DFT results

compound  symmetry  case  method  remark  ΔE (vs. I4/m phase) [meV per atom]
cubic PbTiO3  Pm-3m  started as Pmmm  LDA (VWN)  doubtful: it includes the strain energy of another functional's geometry  -15.34